MgRuGa (Pmmm), +2.4% biaxial strain in the (100) plane, other dimensions held | HSE06 hybrid DFT | density of states within about 0.2 eV of the Fermi level 0.390 states/eV per atom | mean Fermi velocity 6.492 10⁵ m/s | energy relative to the unstrained cell 14.18 meV/atom | mean in-plane stress, positive in tension 4.937 GPa
A15 V3Si (Pm-3n) | DFT (PBEsol) | density of states within about 0.2 eV of the Fermi level 1.551 states/eV per atom
NbNi₅ (F4̄3m), pressure: 6 GPa | DFT (PBEsol) | density of states within about 0.2 eV of the Fermi level 0.742 states/eV per atom
InGaAsSb (P4mm), +1.5% biaxial strain in the (001) plane | DFT-LDA | density of states within about 0.2 eV of the Fermi level 0.381 states/eV per atom | mean Fermi velocity 7.879 10⁵ m/s | energy relative to the unstrained cell 3.346 meV/atom | mean in-plane stress, positive in tension 1.450 GPa
Mg₃Sc₂Au₂Zn (P4̄m2) | OFR2 | density of states within about 0.2 eV of the Fermi level 0.495 states/eV per atom
inverse Heusler Mn₂RuSn (F4̄3m) | SCAN | density of states within about 0.2 eV of the Fermi level 0.433 states/eV per atom | mean Fermi velocity 3.804 10⁵ m/s | spin polarisation near the Fermi level 17.77 % | largest spin moment on one atom 3.891 μB
HfTiSe₄ (P2/m), pressure: 4 GPa | HSE06+D3(BJ) | density of states within about 0.2 eV of the Fermi level 0.092 states/eV per atom
La₄Ag₂O (I4/mmm), in the unit cell of La₄Cu₂O | HSE06 hybrid DFT | density of states within about 0.2 eV of the Fermi level 0.518 states/eV per atom
La4NiGa3 (Pmm2) | WC | density of states within about 0.2 eV of the Fermi level 1.013 states/eV per atom
SnHfS₂Se₂ (C2), in the unit cell of SnPtS₂Se₂ | DFT (PBEsol) | density of states within about 0.2 eV of the Fermi level 0.607 states/eV per atom
Ti₃Sb (Pm3̄m) | HISS | density of states within about 0.2 eV of the Fermi level 0.789 states/eV per atom | mean Fermi velocity 2.891 10⁵ m/s
VIn₂F₄ (I4/mmm) | DFT-LDA | density of states within about 0.2 eV of the Fermi level 0.620 states/eV per atom | spin polarisation near the Fermi level 58.52 % | largest spin moment on one atom 1.733 μB
AuZn₄ (I4/mmm) | HSE06 hybrid DFT (remark: doubtful: this method may have relaxed the cell to another structure than the given one) | density of states within about 0.2 eV of the Fermi level 0.219 states/eV per atom
Zr2Ti3VO2 (Imm2) | PBEsol+U | density of states within about 0.2 eV of the Fermi level 0.635 states/eV per atom
Ti₂CoAl₃ (R3̄m), pressure: 4 GPa | DFT-LDA | density of states within about 0.2 eV of the Fermi level 1.039 states/eV per atom
Ge₃S₂Se₂Te₂ (P3m1) | HSE06 hybrid DFT | density of states within about 0.2 eV of the Fermi level 0.445 states/eV per atom
Ge2TiNbO6 (R3) | r2SCAN meta-GGA | density of states within about 0.2 eV of the Fermi level 0.473 states/eV per atom
Gd3ScO (Pm-3m), +2.4% biaxial strain in the (001) plane, other dimensions held | HSE06 hybrid DFT (remark: not the ground state) | density of states within about 0.2 eV of the Fermi level 0.446 states/eV per atom | spin polarisation near the Fermi level 26.83 % | largest spin moment on one atom 7.294 μB | energy relative to the unstrained cell 12.46 meV/atom | mean in-plane stress, positive in tension 3.195 GPa
SrAu₂Sn₂ (I4/mmm), in the unit cell of SrAu₂Al₂ | rev-vdW-DF2 | density of states within about 0.2 eV of the Fermi level 0.374 states/eV per atom
PdCoO₂ delafossite, biaxially strained by +1.6% in the (101̄0) plane | HSEsol+SOC | density of states within about 0.2 eV of the Fermi level 0.077 states/eV per atom | energy relative to the unstrained cell 9.041 meV/atom | mean in-plane stress, positive in tension 8.960 GPa
FrNiH (Cmcm) | r2SCAN+rVV10 | density of states within about 0.2 eV of the Fermi level 0.343 states/eV per atom
CoMn (Pm-3m) | WC | density of states within about 0.2 eV of the Fermi level 0.885 states/eV per atom | mean Fermi velocity 3.237 10⁵ m/s | spin polarisation near the Fermi level 82.23 % | largest spin moment on one atom 2.744 μB
In₃BN₂P₂ (P4̄m2), biaxially strained by +1.5% in the (001) plane | TM | density of states within about 0.2 eV of the Fermi level 0.104 states/eV per atom | energy relative to the unstrained cell 3.081 meV/atom | mean in-plane stress, positive in tension 2.126 GPa
Rb₂NbCl₆ (Fm3̄m) | r2SCAN meta-GGA | density of states within about 0.2 eV of the Fermi level 1.187 states/eV per atom
CaLuZn₄ (F4̄3m) | DFT (PBEsol) | density of states within about 0.2 eV of the Fermi level 0.416 states/eV per atom | shear modulus (Hill average) 45.27 GPa | Young's modulus (Hill average) 111.4 GPa | elastic constant C11 121.4 GPa | elastic constant C12 42.77 GPa | elastic constant C44 49.73 GPa
YPd (Cmcm), uniaxial [010] strain of -2.4% | DFT (PBEsol) | density of states within about 0.2 eV of the Fermi level 0.645 states/eV per atom | mean Fermi velocity 4.863 10⁵ m/s | energy relative to the unstrained cell 3.876 meV/atom | uniaxial stress, positive in tension -2.511 GPa
PtAl₄Sn (P4/mmm), in the unit cell of PtAl₄Ge | r2SCAN+rVV10 | density of states within about 0.2 eV of the Fermi level 0.190 states/eV per atom
Ga₃NAs₂ (P3m1), pressure: 1.5 GPa | rev-vdW-DF2 | density of states within about 0.2 eV of the Fermi level 0.097 states/eV per atom
Zr3N2 (R-3m) | SCAN+rVV10 (remark: doubtful: the average over energy may be far from the value at the Fermi level itself, and can even change the other way) | density of states within about 0.2 eV of the Fermi level 0.439 states/eV per atom
Ti₄O₅ (I4/m) | DFT (PBEsol) | density of states within about 0.2 eV of the Fermi level 0.450 states/eV per atom
MgWCl₆ (R3̄) | r2SCAN meta-GGA | density of states within about 0.2 eV of the Fermi level 1.296 states/eV per atom | shear modulus (Hill average) 22.21 GPa | Young's modulus (Hill average) 53.98 GPa | elastic constant C11 54.36 GPa | elastic constant C12 11.20 GPa | elastic constant C13 21.98 GPa
NbZrW (Imma), in the unit cell of NbVW | r2SCAN+SOC | density of states within about 0.2 eV of the Fermi level 0.724 states/eV per atom